Compound & Space group & Functional & Energy of formation [eV per atom] \\
\hline
Br3 Cs1 In1 & Fm$\bar{3}$m & DFT-PBEsol & -1.35 \\